Calculated properties

CaMg₂N₂ (P3̄m1, no. 164) was studied in r2SCAN meta-GGA, where its energy of formation equals -1.0 eV per atom.
Within r2SCAN+rVV10, the (010) surface of Zn4BiSb7 (P21) is found to have a surface energy of 0.4 J/m².
KBa2VMo2O9 (P-3m1) was studied in SCAN, where its volume equals 13 Å³ per atom.
The (01-12) surface of La7Ti8O24 (R32) was studied in r2SCAN meta-GGA, where its surface energy equals 1.3 J/m².
Within r2SCAN, from the optical spectrum, Na₂Nd₂TbTe₂Se₃ (R3m, no. 160) (wavelength: 633, thickness: 10) is found to have a plasma energy of the free electrons of 2.28 eV.
Within phonons at Γ and the response to a field (r2SCAN+rVV10), Ag₃Au₃Sn₁₀P₁₂ (R3m, no. 160) (temperature: 600, bands: hse06, carriers: holes, doping: 19) is found to have a static permittivity, as AMSET was given it of 22.4 and a polar phonon's effective energy of 14 meV.
Within r2SCAN meta-GGA, Zr3SiO8 (I-42m) (remark: without LO-TO splitting) is found to have a top optical phonon of 847 cm⁻¹.
Mg₆NbO₈ (Cmme, no. 67) was studied in r2SCAN meta-GGA, where its volume equals 10 Å³ per atom.